DFT results

With r²SCAN+rVV10, we obtain for TiAgAl3 (P3m1, #156) a reflectance (589 nm) of 42.19 %, a n at 589 nm of 2.729, an extinction coefficient at 589 nm of 2.231, a n at 193 nm of 0.877 and an extinction coefficient at 193 nm of 2.314.